Task: estimate the DFT-r2SCAN result for pyrite LiO$_{2}$ (001) (9.6 Å film) (remark: doubtful).
Answer: min. internuclear distance 1.315 Å

Task: estimate the DFT-r2SCAN result for monoclinic InAg$_{8}$Au$_{2}$ in C2/m, No. 12.
Answer: min. internuclear distance 2.887 Å

Q: What does DFT-PBEsol give for monoclinic Ba$_{4}$TeI$_{4}$ in C2/m, No. 12?
A: The min. internuclear distance is 3.325 Å.

Task: estimate the DFT-PBEsol result for monoclinic NiPt$_{2}$Ru$_{3}$ in Cm, No. 8.
Answer: min. internuclear distance 2.604 Å

Task: estimate the DFT-r2SCAN result for monoclinic Pd$_{8}$SbTe$_{2}$ in C2/m, No. 12.
Answer: min. internuclear distance 2.618 Å

Task: estimate the DFT-r2SCAN result for monoclinic Ga$_{3}$Ni$_{2}$Ca$_{3}$ in C2/m, No. 12.
Answer: min. internuclear distance 2.352 Å

Q: What does DFT-r2SCAN give for monoclinic BiCsN in C2/m, No. 12?
A: The min. internuclear distance is 1.124 Å.

Q: What does DFT-HSE06 give for monoclinic BiYO$_{4}$ in C2/c, No. 15?
A: The min. internuclear distance is 2.006 Å.